Zn$_{3}$As$_{2}$O$_{8}$ (C2/c, #15), using the Zn$_{3}$P$_{2}$O$_{8}$ cell parameters / GGA-PBE / calculated band gap E$_{g}$ 2.4 eV
WMoSTe3 (P3m1), -2% biaxial strain in the (0001) plane / PBEsol0 / calculated band gap E$_{g}$ 1.5 eV